CsTlNiBr6 [P312]; hybrid DFT (HSE06); calculated electronic band gap: 2.64 eV
CuInCr₄Se₈ [F4̄3m]; DFT (r2SCAN); magnetic moment at the Cu site: -0.09 μB; magnetic moment at the Cr site: 2.94 μB